First-principles data

At the ωB97M-V//r2SCAN+rVV10 level, the reaction Si(OH)(OtBu)3 → C12H27O4Si* + H* (by O-H scission, opening one of the surface's Si-O bonds; Si(OH)(OtBu)3 = tris(tert-butoxy)(hydroxy)silane) on methylated amorphous SiO2 (a model of SiOCH), with 2.8 Si-CH3 and 1.4 OH per nm² (1.45 nm² cell) (remark: r2SCAN+rVV10 missed its lab check on barriers; a lower path may exist; one patch of a glass that a learned potential made; the slab may have a lower form) shows an activation barrier (from the adsorbed state) of 1.55 eV and a transition-state energy (relative to the separated reactants) of 0.41 eV. According to HSE06, substitutional manganese (MnSi) in silicon (charge -2, spin 5/2, about Td symmetry, nucleus: Si with 4 Si at 2.33 to 2.36 Å, 3.87 Å from the atom with the most spin, mean of 12 alike) has a net spin on the atom (in its Voronoi cell) of 0.015 electrons, a net s spin on the atom (in its PAW sphere) of 0.002 electrons, a net p spin on the atom (in its PAW sphere) of 0.003 electrons and a net d spin on the atom (in its PAW sphere) of 0.001 electrons. At the PBEsol level, an adsorbed aluminum cluster of 2 atoms on clean monoclinic HfO₂(1̄11) (not reacted with the substrate) (remark: the same calculation in r2SCAN+rVV10 missed its lab check; the heaped form may be barely stable, or a saddle) shows an energy of the heaped or upright form less the flat-lying form of 0.93 eV. According to r2SCAN, an O atom (bonded to 1 In and 2 Ga; 3.30 Å from the defect) at an O vacancy holding two H (charge 0; as two H on metals; the missing O was bonded to 2 In and 2 Ga; nearest metals Ga at 1.8 Å, In at 2.1 Å, Ga at 2.4 Å, In at 2.5 Å and In at 3.6 Å) in a-InGaZnO₄ model prepared by cooling at 270 K/ps (remark: such values missed their lab check; a learned potential made the glass) has a quadrupole coupling C_Q of ¹⁷O of 5.81 MHz and a field-gradient asymmetry η of 0.19.